1. C14H15N5O4 (P-1): r2SCAN + spin-orbit coupling spin splitting of the valence band 0.00 meV, VB spin-splitting coefficient α 0.00 eV Å, conduction-band spin splitting 0.00 meV, spin-splitting strength α in the conduction band 0.00 eV Å
2. SbTeCl (P3m1): r2SCAN + spin-orbit coupling spin splitting of the valence band 89 meV, VB spin-splitting coefficient α 1.1 eV Å, conduction-band spin splitting 0.00 meV
3. FrBrF4 (Immm): r2SCAN + spin-orbit coupling spin splitting of the valence band 0.00 meV, VB spin-splitting coefficient α 0.00 eV Å, conduction-band spin splitting 0.00 meV, spin-splitting strength α in the conduction band 0.00 eV Å
4. Sr3BiP (Pnma): r2SCAN + spin-orbit coupling spin splitting of the valence band 0.00 meV, VB spin-splitting coefficient α 0.00 eV Å, conduction-band spin splitting 0.00 meV, spin-splitting strength α in the conduction band 0.00 eV Å
5. Ba2YTaO6 (C2/m): r2SCAN + spin-orbit coupling spin splitting of the valence band 0.00 meV, VB spin-splitting coefficient α 0.00 eV Å, conduction-band split-off energy 0.24 eV, conduction-band spin splitting 0.00 meV, spin-splitting strength α in the conduction band 0.00 eV Å
6. IrAsP (P21/c): r2SCAN + spin-orbit coupling spin splitting of the valence band 0.00 meV, VB spin-splitting coefficient α 0.00 eV Å, conduction-band spin splitting 0.00 meV, spin-splitting strength α in the conduction band 0.00 eV Å
7. CaAl2O(BO3)2 (R-3c): r2SCAN + spin-orbit coupling spin splitting of the valence band 0.00 meV, VB spin-splitting coefficient α 0.00 eV Å, conduction-band spin splitting 0.00 meV, spin-splitting strength α in the conduction band 0.00 eV Å
8. ordered Bi2Se0.5S2.5 (C2/m): r2SCAN + spin-orbit coupling spin splitting of the valence band 0.00 meV, VB spin-splitting coefficient α 0.00 eV Å, conduction-band spin splitting 0.00 meV, spin-splitting strength α in the conduction band 0.00 eV Å
9. Li2AgScF6 (R3): r2SCAN + spin-orbit coupling spin splitting of the valence band 40 meV, conduction-band spin splitting 0.00 meV
10. C10H22PPt (P-1): r2SCAN + spin-orbit coupling spin splitting of the valence band 0.00 meV, VB spin-splitting coefficient α 0.00 eV Å, conduction-band spin splitting 0.00 meV, spin-splitting strength α in the conduction band 0.00 eV Å
11. Hg2AsCl2 (C2/m): r2SCAN + spin-orbit coupling spin splitting of the valence band 0.00 meV, VB spin-splitting coefficient α 0.00 eV Å, conduction-band spin splitting 0.00 meV, spin-splitting strength α in the conduction band 0.00 eV Å
12. WO2Br2 (Cc): r2SCAN + spin-orbit coupling spin splitting of the valence band 13 meV, VB spin-splitting coefficient α 0.15 eV Å, conduction-band spin splitting 44 meV, spin-splitting strength α in the conduction band 0.50 eV Å
13. Li3Pb2PaS6 (C2/m): r2SCAN + spin-orbit coupling spin splitting of the valence band 0.00 meV, VB spin-splitting coefficient α 0.00 eV Å, conduction-band spin splitting 0.00 meV, spin-splitting strength α in the conduction band 0.00 eV Å
14. Ca4ZnO5 (I4): r2SCAN + spin-orbit coupling spin splitting of the valence band 0.00 meV, conduction-band spin splitting 0.00 meV
15. Sr2GeSe4 (P21/m): r2SCAN + spin-orbit coupling spin splitting of the valence band 0.00 meV, VB spin-splitting coefficient α 0.00 eV Å, conduction-band spin splitting 0.00 meV, spin-splitting strength α in the conduction band 0.00 eV Å
16. C8H6Br2Cu2N4 (P21/c): r2SCAN + spin-orbit coupling spin splitting of the valence band 0.00 meV, VB spin-splitting coefficient α 0.00 eV Å, conduction-band spin splitting 0.00 meV, spin-splitting strength α in the conduction band 0.00 eV Å
17. LiCaPO4 (P31c): r2SCAN + spin-orbit coupling spin splitting of the valence band 0.00 meV, conduction-band spin splitting 0.00 meV
18. Sr2Te2S5 (P-1): r2SCAN + spin-orbit coupling spin splitting of the valence band 0.00 meV, VB spin-splitting coefficient α 0.00 eV Å, conduction-band spin splitting 0.00 meV, spin-splitting strength α in the conduction band 0.00 eV Å
19. ordered Cs2Ge0.5Si0.5S3 (Cm): r2SCAN + spin-orbit coupling spin splitting of the valence band 0.00 meV, conduction-band spin splitting 0.00 meV
20. Cs2CeI4Br2 (C2/m): r2SCAN + spin-orbit coupling spin splitting of the valence band 0.00 meV, VB spin-splitting coefficient α 0.00 eV Å, conduction-band spin splitting 0.00 meV, spin-splitting strength α in the conduction band 0.00 eV Å
21. CsSr2BiO5 (Immm): r2SCAN + spin-orbit coupling spin splitting of the valence band 0.00 meV, VB spin-splitting coefficient α 0.00 eV Å, conduction-band spin splitting 0.00 meV, spin-splitting strength α in the conduction band 0.00 eV Å
22. Pb2As3O6Cl (Pnma): r2SCAN + spin-orbit coupling spin splitting of the valence band 0.00 meV, VB spin-splitting coefficient α 0.00 eV Å, conduction-band spin splitting 0.00 meV, spin-splitting strength α in the conduction band 0.00 eV Å
23. C10H12S4 (P-1): r2SCAN + spin-orbit coupling spin splitting of the valence band 0.00 meV, VB spin-splitting coefficient α 0.00 eV Å, conduction-band spin splitting 0.00 meV, spin-splitting strength α in the conduction band 0.00 eV Å
24. CaLaNpO6 (P-31c): r2SCAN + spin-orbit coupling spin splitting of the valence band 0.00 meV, VB spin-splitting coefficient α 0.00 eV Å, conduction-band spin splitting 0.00 meV, spin-splitting strength α in the conduction band 0.00 eV Å